When the ligand transfer F* + HCl → Cl* + HF, which hands Cl to a top Al atom (originally bonded to 6 F) on α-AlF3(01-12) at its sixfold site (1.92 nm² cell) is calculated with RPBE//r²SCAN+rVV10 (remark: not checked against measurements), the E_ads before reaction (negative = bound) is -0.37 eV, the overall reaction energy, separated reactants to separated products is 0.41 eV, the energy change from the separated reactants to the products as adsorbed, desorption not included is -0.39 eV and the desorption energy of the gaseous reaction product is 0.81 eV.
When the ligand transfer O* + PCl3 → O-PCl2* + Cl*, which hands Cl to a top Si atom (originally bonded to 4 O) on a-SiO2 carrying 1.4 free OH nm⁻² (simulation cell with a 1.45 nm² cross-section parallel to the surface) is calculated with ωB97M-V//r²SCAN+rVV10 (remark: not checked against measurements; one patch of a glass that a learned potential made; the site is in a strained three-membered ring; the surface is metastable, as it has a lower form), the E_ads before reaction (negative = bound) is -0.54 eV, the energy of reaction, separated reactants to product is -1.63 eV and the ΔE (separated reactants → product, best site) is -1.77 eV.
When the etch step (*Si)2SiF2 + H2O(g) → (*Si)SiF2(OH) + *SiH (H2O breaking the Si-Si back bond; once the site has reacted with 1 F2) on fluorine-terminated silicon (111) with one Si-F bond per top-layer atom (computational cell spanning 1.15 nm² in the surface plane) is calculated with HSE06-D3(BJ)//r²SCAN+rVV10 (remark: not checked against measurements; an adsorbed atom starts beneath the surface), the adsorption energy E_ads before reaction (negative = exothermic) is -0.28 eV and the reaction energy ΔE at the best site identified (product minus isolated reactants) is -0.82 eV.
When the etch step (*Ge)2GeF2 + F2(g) → (*Ge)GeF3 + *GeF (F2 breaking the Ge-Ge back bond; once the site has reacted with 1 F2) on Si0.5Ge0.5(100) 2×1 with a single F bonded to each dimer atom (simulation cell with a 1.22 nm² cross-section parallel to the surface) is calculated with RPBE//r²SCAN+rVV10 (remark: not checked against measurements; one random arrangement of the alloy), the E_ads before reaction (negative = bound) is 0.24 eV, the energy of reaction, separated reactants to product is -5.03 eV and the ΔE (separated reactants → product, best site) is -5.20 eV.
We ran r²SCAN+rVV10 on the reaction N-AlCl2* + H → N-AlCl* + HCl (ligand's removal by a hydrogen atom; following N-H* + AlCl3 → N-AlCl2* + HCl; the grafted Al is bonded to one N and two NH2 of the surface) on AlN(10-10) passivated with NH2 on Al and H on N, one on each top-layer atom (cell cross-section 0.93 nm² parallel to the surface) (remark: not checked against measurements) and found that its E_ads before reaction (negative = bound) is -0.15 eV, its reaction energy ΔE, separated reactants → separated products is 0.85 eV, its E_rxn with the gaseous product still adsorbed, relative to the separated reactants is 0.67 eV and its energy cost of desorbing the gaseous product from the surface is 0.17 eV.
When the reaction N-SiH2Cl* + N2H4 → N-SiH2(NHNH2)* + HCl (co-reactant's ligand exchange; following N-H* + SiH2Cl2 → N-SiH2Cl* + HCl; the grafted Si is bonded to one NH of the surface) on β-Si3N4 (0001) surface with NH2 and NH densities of 6.0 and 6.0 nm⁻², respectively (cell cross-section 1.50 nm² parallel to the surface) is calculated with r²SCAN+rVV10 (remark: not checked against measurements), the E_ads before reaction (negative = bound) is -0.47 eV.
When the ligand transfer O* + NbF5 → O-NbF4* + F*, which hands F to a top Zn atom (originally bonded to 3 O) on ZnO(10-10) (wurtzite, P6_3mc, bare surface) (simulation cell with a 1.34 nm² cross-section parallel to the surface) is calculated with r²SCAN+rVV10 (remark: not checked against measurements), the E_ads before reaction (negative = bound) is -3.02 eV and the energy of reaction, separated reactants to product is -2.69 eV.
When the etch step CH3F(g) → CH3 (on 1 Ir) + F (on 1 Ir) (CH3F breaking its C-F bond) on clean (111) surface of iridium (simulation cell with a 1.02 nm² cross-section parallel to the surface) is calculated with RPBE//r²SCAN+rVV10 (remark: not checked against measurements), the E_ads before reaction (negative = bound) is 0.23 eV and the energy of reaction, separated reactants to product is 0.11 eV.